DFT results

1. amorphous In-Ga oxide (In:Ga = 3:1), metal with a share of the trapped electrons at an O vacancy holding one H (charge -1; with two electrons trapped on metals): HSE06 on r2SCAN geometries (remark: such values missed their lab check, which had only other elements; a learned potential made the glass; most sites may ionize in a larger cell; some sites aren't minima in HSE06; some sites include a lasting rearrangement of the glass; most sites are probably less stable than at charge +1) ¹¹⁵In NMR quadrupolar coupling magnitude abs(C_Q), averaged over 25 In sites 266 MHz, ¹¹⁵In nuclear quadrupole coupling constant C_Q (absolute value, minimum over 25 indium sites) 87 MHz, ¹¹⁵In C_Q magnitude (max. of 25 In sites) 524 MHz, standard deviation (1σ) of the magnitude of the ¹¹⁵In quadrupolar coupling constant C_Q over 25 In sites 108 MHz, mean magnitude of the ¹¹⁵In quadrupolar coupling constant C_Q over the 3 sites coordinated by 3 O 357 MHz, mean magnitude of the ¹¹⁵In quadrupolar coupling constant C_Q over the 14 sites coordinated by 4 O 270 MHz
2. amorphous In-Ga-Zn oxide (In:Ga:Zn = 1:4:1), metal with a share of the trapped electrons at interstitial H (charge -1; with two electrons trapped on metals): r²SCAN (remark: such values missed their lab check, which had only other elements; a learned potential made the glass; some sites may ionize in a larger cell; some sites aren't minima in HSE06; most sites include a lasting rearrangement of the glass; most sites are probably less stable than at charge +1) ¹¹⁵In NMR quadrupolar coupling magnitude abs(C_Q), averaged over 33 In sites 304 MHz, ¹¹⁵In nuclear quadrupole coupling constant C_Q (absolute value, minimum over 33 indium sites) 134 MHz, ¹¹⁵In C_Q magnitude (max. of 33 In sites) 496 MHz, standard deviation (1σ) of the magnitude of the ¹¹⁵In quadrupolar coupling constant C_Q over 33 In sites 82 MHz, mean magnitude of the ¹¹⁵In quadrupolar coupling constant C_Q over the 9 sites coordinated by 3 O 356 MHz, mean magnitude of the ¹¹⁵In quadrupolar coupling constant C_Q over the 16 sites coordinated by 4 O 301 MHz
3. amorphous InGaZnO4 cooled from the melt at 3 K/ps, metal with a share of the trapped electrons at interstitial H (charge -1; with two electrons trapped on metals): r²SCAN (remark: such values missed their lab check, which had only other elements; a learned potential made the glass; most sites may ionize in a larger cell; some sites aren't minima in HSE06; most sites include a lasting rearrangement of the glass; most sites are probably less stable than at charge +1) ¹¹⁵In NMR quadrupolar coupling magnitude abs(C_Q), averaged over 33 In sites 296 MHz, ¹¹⁵In nuclear quadrupole coupling constant C_Q (absolute value, minimum over 33 indium sites) 111 MHz, ¹¹⁵In C_Q magnitude (max. of 33 In sites) 496 MHz, standard deviation (1σ) of the magnitude of the ¹¹⁵In quadrupolar coupling constant C_Q over 33 In sites 94 MHz, mean magnitude of the ¹¹⁵In quadrupolar coupling constant C_Q over the 8 sites coordinated by 3 O 302 MHz, mean magnitude of the ¹¹⁵In quadrupolar coupling constant C_Q over the 18 sites coordinated by 4 O 324 MHz
4. amorphous In-Ga mixed oxide with a molar In-to-Ga ratio of 1:1, metal with a share of the trapped electrons at an O vacancy (charge 0): r²SCAN (remark: such values missed their lab check, which had only other elements; a learned potential made the glass; some sites may ionize in a larger cell; some sites aren't minima in HSE06; some sites include a lasting rearrangement of the glass) ¹¹⁵In NMR quadrupolar coupling magnitude abs(C_Q), averaged over 31 In sites 255 MHz, ¹¹⁵In nuclear quadrupole coupling constant C_Q (absolute value, minimum over 31 indium sites) 46 MHz, ¹¹⁵In C_Q magnitude (max. of 31 In sites) 406 MHz, standard deviation (1σ) of the magnitude of the ¹¹⁵In quadrupolar coupling constant C_Q over 31 In sites 83 MHz, mean magnitude of the ¹¹⁵In quadrupolar coupling constant C_Q over the 4 sites coordinated by 3 O 280 MHz, mean magnitude of the ¹¹⁵In quadrupolar coupling constant C_Q over the 20 sites coordinated by 4 O 268 MHz